Relaxed structures from a DFT study of the (30-34)[1-210] symmetric tilt grain boundary in hcp Hf

They can include metastable forms and reference structures, such as a clean host or a free molecule. Learned potentials proposed many of the starting structures, and made any amorphous part.

One form of the boundary (Hf84), relaxed in r2SCAN:
84
Lattice="3.1985 0 0 0 18.7609 0 0 0 31.4753" pbc="T T T"
Hf 0 16.493 0.108
Hf 1.599 7.568 0.649
Hf 1.599 10.694 0.582
Hf 0 5.052 1.549
Hf 0 1.913 1.649
Hf 1.599 14.99 2.24
Hf 1.599 18.077 2.472
Hf 0 12.305 2.747
Hf 0 9.226 2.818
Hf 1.599 6.798 3.735
Hf 1.599 3.578 3.782
Hf 0 0.834 4.811
Hf 0 16.505 4.842
Hf 1.599 10.788 4.922
Hf 1.599 13.819 4.878
Hf 0 5.522 5.958
Hf 0 8.51 6.213
Hf 1.599 2.916 6.545
Hf 0 12.296 6.976
Hf 1.599 17.89 7.308
Hf 1.599 14.902 7.563
Hf 0 1.408 8.6
Hf 0 4.439 8.644
Hf 1.599 7.124 8.679
Hf 1.599 10.214 8.711
Hf 0 12.958 9.739
Hf 0 16.178 9.786
Hf 1.599 18.606 10.704
Hf 1.599 2.924 10.774
Hf 0 8.697 11.049
Hf 0 5.61 11.281
Hf 1.599 11.294 11.872
Hf 1.599 14.433 11.972
Hf 0 1.314 12.94
Hf 0 16.949 12.872
Hf 1.599 7.112 13.413
Hf 1.599 3.956 13.569
Hf 0 9.705 14.096
Hf 0 12.813 14.181
Hf 1.599 15.329 15.078
Hf 1.599 18.436 15.164
Hf 0 5.425 15.69
Hf 0 2.268 15.846
Hf 1.599 8.067 16.319
Hf 1.599 11.193 16.387
Hf 0 13.709 17.287
Hf 0 16.847 17.387
Hf 1.599 3.771 17.978
Hf 1.599 0.684 18.21
Hf 0 6.456 18.485
Hf 0 9.535 18.555
Hf 1.599 11.963 19.473
Hf 1.599 15.183 19.52
Hf 0 17.927 20.548
Hf 0 2.256 20.58
Hf 1.599 4.942 20.615
Hf 1.599 7.973 20.659
Hf 0 13.239 21.696
Hf 0 10.251 21.951
Hf 1.599 15.845 22.283
Hf 0 6.465 22.714
Hf 1.599 0.87 23.046
Hf 1.599 3.859 23.301
Hf 0 17.353 24.338
Hf 1.599 8.547 24.449
Hf 1.599 11.637 24.417
Hf 0 14.322 24.381
Hf 0 2.583 25.524
Hf 0 5.803 25.477
Hf 1.599 0.155 26.442
Hf 1.599 15.837 26.512
Hf 0 10.064 26.787
Hf 0 13.151 27.019
Hf 1.599 7.467 27.61
Hf 1.599 4.328 27.71
Hf 0 1.812 28.61
Hf 0 17.447 28.678
Hf 1.599 11.648 29.151
Hf 1.599 14.805 29.306
Hf 0 9.056 29.833
Hf 0 5.948 29.919
Hf 1.599 3.432 30.816
Hf 1.599 0.325 30.901
Hf 0 13.336 31.428

One form of the boundary (Hf82), relaxed in r2SCAN:
82
Lattice="3.1985 0 0 0 18.7609 0 0 0 30.7083" pbc="T T T"
Hf 0.8 16.633 0.207
Hf 0.8 0.951 0.328
Hf 2.399 10.852 0.756
Hf 2.399 13.996 0.756
Hf 0.8 5.228 1.705
Hf 0.8 8.421 1.687
Hf 2.399 2.513 2.632
Hf 2.399 18.138 2.586
Hf 0.8 12.438 2.819
Hf 0.8 15.452 3.097
Hf 2.399 7.098 3.924
Hf 2.399 10.138 4.164
Hf 0.8 4.516 4.463
Hf 0.8 0.713 4.93
Hf 2.399 13.634 5.085
Hf 2.399 16.715 5.391
Hf 2.399 2.908 6.422
Hf 0.8 8.552 6.354
Hf 2.399 5.87 6.756
Hf 0.8 11.538 6.849
Hf 0.8 14.652 7.437
Hf 0.8 1.064 8.075
Hf 2.399 17.119 8.342
Hf 0.8 4.087 8.847
Hf 0.8 7.156 9.002
Hf 2.399 9.795 9.214
Hf 2.399 12.801 9.391
Hf 0.8 15.297 10.437
Hf 0.8 18.396 10.587
Hf 2.399 2.317 10.916
Hf 2.399 5.42 11.094
Hf 0.8 8.128 11.738
Hf 0.8 11.188 11.676
Hf 2.399 13.69 12.609
Hf 2.399 16.766 12.722
Hf 0.8 3.744 13.237
Hf 0.8 0.647 13.366
Hf 2.399 6.419 13.938
Hf 2.399 9.563 13.946
Hf 0.8 12.065 14.827
Hf 0.8 15.192 14.916
Hf 2.399 2.127 15.561
Hf 2.399 17.81 15.682
Hf 0.8 4.765 16.11
Hf 0.8 7.909 16.111
Hf 2.399 10.34 17.041
Hf 2.399 13.533 17.059
Hf 0.8 0.623 17.94
Hf 0.8 16.248 17.986
Hf 2.399 6.323 18.173
Hf 2.399 3.309 18.451
Hf 0.8 11.663 19.278
Hf 0.8 8.623 19.518
Hf 2.399 14.245 19.818
Hf 2.399 18.048 20.284
Hf 0.8 5.127 20.439
Hf 0.8 2.046 20.745
Hf 2.399 10.209 21.708
Hf 0.8 15.853 21.776
Hf 0.8 12.891 22.111
Hf 2.399 7.222 22.203
Hf 2.399 4.109 22.791
Hf 2.399 17.697 23.43
Hf 0.8 1.642 23.696
Hf 2.399 14.674 24.201
Hf 2.399 11.605 24.356
Hf 0.8 8.966 24.568
Hf 0.8 5.96 24.745
Hf 2.399 3.464 25.791
Hf 2.399 0.365 25.941
Hf 0.8 16.444 26.27
Hf 0.8 13.341 26.448
Hf 2.399 7.573 27.031
Hf 2.399 10.633 27.092
Hf 0.8 5.071 27.963
Hf 0.8 1.995 28.076
Hf 2.399 15.017 28.591
Hf 2.399 18.114 28.72
Hf 0.8 9.198 29.301
Hf 0.8 12.342 29.292
Hf 2.399 6.696 30.181
Hf 2.399 3.569 30.27

One form of the boundary (Hf88), relaxed in r2SCAN:
88
Lattice="3.1985 0 0 0 18.7609 0 0 0 33.0564" pbc="T T T"
Hf 1.599 10.853 0.609
Hf 1.599 13.963 0.838
Hf 0 5.636 1.963
Hf 1.599 18.659 1.963
Hf 1.599 2.91 2.357
Hf 0 8.69 2.447
Hf 0 16.038 2.452
Hf 0 11.847 2.999
Hf 1.599 14.19 4.202
Hf 1.599 17.292 4.544
Hf 0 1.177 4.551
Hf 0 4.201 4.674
Hf 1.599 6.912 4.753
Hf 1.599 9.953 4.981
Hf 0 12.423 6.177
Hf 0 15.58 6.48
Hf 1.599 2.592 6.904
Hf 1.599 18.263 7.163
Hf 0 8.302 7.304
Hf 0 5.254 7.439
Hf 1.599 10.807 8.299
Hf 1.599 13.914 8.504
Hf 0 0.981 9.255
Hf 0 16.54 9.345
Hf 1.599 6.714 9.666
Hf 1.599 3.622 9.779
Hf 0 9.234 10.482
Hf 0 12.326 10.636
Hf 1.599 14.857 11.544
Hf 1.599 18.049 11.487
Hf 0 5.096 11.981
Hf 0 1.976 12.096
Hf 1.599 7.649 12.695
Hf 1.599 10.742 12.768
Hf 0 16.34 13.722
Hf 0 13.183 13.818
Hf 1.599 3.547 14.238
Hf 1.599 0.314 14.331
Hf 0 9.193 14.858
Hf 0 6.181 15.016
Hf 1.599 14.611 16.047
Hf 0 1.962 16.338
Hf 1.599 11.515 16.272
Hf 0 17.305 16.487
Hf 1.599 7.907 17.138
Hf 1.599 4.798 17.366
Hf 1.599 0.102 18.491
Hf 0 13.125 18.491
Hf 1.599 15.851 18.885
Hf 0 2.723 18.98
Hf 0 10.071 18.976
Hf 0 6.914 19.527
Hf 1.599 4.571 20.731
Hf 1.599 1.469 21.072
Hf 0 17.584 21.079
Hf 0 14.56 21.202
Hf 1.599 11.849 21.282
Hf 1.599 8.808 21.509
Hf 0 6.337 22.705
Hf 0 3.181 23.008
Hf 1.599 16.169 23.432
Hf 1.599 0.498 23.691
Hf 0 10.459 23.832
Hf 0 13.507 23.967
Hf 1.599 7.954 24.827
Hf 1.599 4.847 25.032
Hf 0 17.78 25.784
Hf 0 2.221 25.873
Hf 1.599 12.047 26.194
Hf 1.599 15.139 26.307
Hf 0 9.526 27.011
Hf 0 6.435 27.164
Hf 1.599 0.712 28.015
Hf 1.599 3.903 28.072
Hf 0 13.665 28.509
Hf 0 16.785 28.624
Hf 1.599 11.112 29.223
Hf 1.599 8.019 29.296
Hf 0 2.42 30.25
Hf 0 5.578 30.346
Hf 1.599 15.214 30.766
Hf 1.599 18.447 30.859
Hf 0 9.568 31.386
Hf 0 12.58 31.544
Hf 1.599 4.149 32.575
Hf 1.599 7.246 32.8
Hf 0 16.798 32.866
Hf 0 1.455 33.016

The cleaved cell (Hf84, net moment 0.5 μB), relaxed in r2SCAN:
84
Lattice="3.1985 0 0 0 18.7609 0 0 0 44.4753" pbc="T T F"
Hf 0.002 6.15 7.004
Hf 1.601 3.433 7.129
Hf 0.002 9.063 7.691
Hf 0.002 12.113 7.742
Hf 1.601 14.636 8.484
Hf 1.601 17.8 8.518
Hf 0.002 1.553 9.233
Hf 0.002 4.505 9.363
Hf 1.601 7.313 9.634
Hf 1.601 10.486 9.831
Hf 0.002 13.073 10.628
Hf 0.002 16.2 10.64
Hf 1.601 18.707 11.461
Hf 1.601 3.029 11.559
Hf 0.002 8.746 12.009
Hf 0.002 5.678 12.131
Hf 1.601 11.368 12.843
Hf 1.601 14.504 12.905
Hf 0.002 17.061 13.686
Hf 0.002 1.395 13.755
Hf 1.601 7.168 14.329
Hf 1.601 4.017 14.398
Hf 0.002 9.761 15.059
Hf 0.002 12.864 15.108
Hf 1.601 15.422 15.934
Hf 1.601 18.532 15.989
Hf 0.002 5.501 16.576
Hf 0.002 2.364 16.665
Hf 1.601 8.124 17.263
Hf 1.601 11.244 17.342
Hf 0.002 13.791 18.154
Hf 0.002 16.915 18.216
Hf 1.601 3.853 18.828
Hf 1.601 0.762 19.01
Hf 0.002 6.52 19.43
Hf 0.002 9.591 19.544
Hf 1.601 12.062 20.382
Hf 1.601 15.244 20.385
Hf 0.002 17.96 21.295
Hf 0.002 2.247 21.43
Hf 1.601 4.921 21.492
Hf 1.601 8.009 21.701
Hf 0.002 13.399 22.572
Hf 0.002 10.376 22.809
Hf 1.601 16.074 23.197
Hf 0.002 6.319 23.607
Hf 1.601 0.654 23.749
Hf 1.601 3.684 24.137
Hf 1.601 8.484 25.222
Hf 1.601 11.621 25.329
Hf 0.002 14.332 25.278
Hf 0.002 17.305 25.405
Hf 0.002 5.672 26.334
Hf 0.002 2.416 26.374
Hf 1.601 0.05 27.49
Hf 1.601 15.743 27.487
Hf 0.002 9.976 27.623
Hf 0.002 13.039 27.899
Hf 1.601 7.359 28.443
Hf 1.601 4.209 28.548
Hf 0.002 1.733 29.554
Hf 0.002 17.322 29.652
Hf 1.601 11.544 30.032
Hf 1.601 14.664 30.26
Hf 0.002 5.855 30.75
Hf 0.002 8.958 30.656
Hf 1.601 3.362 31.714
Hf 1.601 0.212 31.807
Hf 0.002 13.192 32.4
Hf 0.002 16.325 32.527
Hf 1.601 7.464 32.912
Hf 1.601 10.602 32.926
Hf 0.002 1.884 34.018
Hf 0.002 5.037 33.966
Hf 1.601 14.819 34.707
Hf 1.601 18.014 34.773
Hf 0.002 9.093 35.075
Hf 0.002 12.153 35.328
Hf 1.601 6.725 36.027
Hf 1.601 3.448 36.138
Hf 0.002 0.842 36.855
Hf 0.002 16.308 36.869
Hf 1.601 10.405 37.237
Hf 1.601 13.646 37.471

The cleaved cell (Hf84, net moment 1.7 μB), relaxed in r2SCAN:
84
Lattice="3.1985 0 0 0 18.7609 0 0 0 44.4753" pbc="T T F"
Hf 0.002 16.034 7.037
Hf 0.002 12.911 7.116
Hf 1.601 3.002 7.689
Hf 1.601 18.586 7.721
Hf 0.002 5.602 8.321
Hf 0.002 8.875 8.364
Hf 1.601 14.503 9.147
Hf 1.601 11.389 9.16
Hf 0.002 1.463 9.849
Hf 0.002 17.099 9.905
Hf 1.601 7.229 10.435
Hf 1.601 4.074 10.49
Hf 0.002 9.746 11.325
Hf 0.002 12.913 11.407
Hf 1.601 15.462 12.169
Hf 1.601 18.561 12.172
Hf 0.002 5.516 12.718
Hf 0.002 2.391 12.801
Hf 1.601 8.124 13.453
Hf 1.601 11.258 13.59
Hf 0.002 13.813 14.39
Hf 0.002 16.965 14.424
Hf 1.601 3.88 14.98
Hf 1.601 0.804 15.191
Hf 0.002 6.521 15.606
Hf 0.002 9.597 15.746
Hf 1.601 12.066 16.603
Hf 1.601 15.273 16.593
Hf 0.002 17.998 17.491
Hf 0.002 2.274 17.637
Hf 1.601 4.938 17.667
Hf 1.601 8.023 17.885
Hf 0.002 13.413 18.772
Hf 0.002 10.381 19.03
Hf 1.601 16.092 19.386
Hf 0.002 6.353 19.799
Hf 1.601 0.687 19.962
Hf 1.601 3.726 20.325
Hf 1.601 8.505 21.445
Hf 1.601 11.634 21.545
Hf 0.002 14.344 21.473
Hf 0.002 17.314 21.584
Hf 0.002 5.724 22.533
Hf 0.002 2.467 22.563
Hf 1.601 0.083 23.64
Hf 1.601 15.759 23.667
Hf 0.002 10.005 23.85
Hf 0.002 13.058 24.107
Hf 1.601 4.264 24.749
Hf 1.601 7.397 24.665
Hf 0.002 1.761 25.701
Hf 0.002 17.352 25.814
Hf 1.601 11.578 26.266
Hf 1.601 14.692 26.438
Hf 0.002 8.995 26.92
Hf 0.002 5.908 26.973
Hf 1.601 3.372 27.865
Hf 1.601 0.253 27.958
Hf 0.002 13.237 28.586
Hf 0.002 16.383 28.691
Hf 1.601 7.54 29.221
Hf 1.601 10.622 29.206
Hf 0.002 1.856 30.142
Hf 0.002 4.988 30.059
Hf 1.601 14.9 30.871
Hf 1.601 18 30.961
Hf 0.002 12.238 31.429
Hf 0.002 9.178 31.488
Hf 1.601 3.546 32.315
Hf 1.601 6.636 32.261
Hf 0.002 0.897 33.134
Hf 0.002 16.515 33.343
Hf 1.601 10.83 33.733
Hf 1.601 13.84 33.651
Hf 0.002 8.336 34.53
Hf 0.002 5.247 34.555
Hf 1.601 2.671 35.351
Hf 1.601 18.39 35.377
Hf 0.002 12.572 35.901
Hf 1.601 15.452 36.006
Hf 1.601 9.959 36.611
Hf 1.601 6.772 36.714
Hf 0.002 1.163 37.421
Hf 0.002 4.232 37.438
